DFT results

PET-OMat-S (machine-learned potential) run on Mn4Pt5Ni7 (Cmm2, orthorhombic) finished: G_VRH = 89.05 GPa, Young's modulus E in the Hill approximation = 226.9 GPa, highest phonon frequency at q = 0 for the cell used in the calculation = 268.4 cm⁻¹
SevenNet-0 (machine-learned potential) run on Li5Bi (R32, rhombohedral), neutral point defect V_Li (next to 3 Bi and 9 Li), Bi-rich case, periodic cell with 24 atoms finished: formation enthalpy = 0.06 eV